Simulation summary

tetragonal La6ZnIn (I4/mmm, #139) by DFT (r2SCAN) => magnetization M 0.00 μB per atom
monoclinic AgCoSe4 (P2/m, #10) by DFT (r2SCAN) => magnetization M 0.00 μB per atom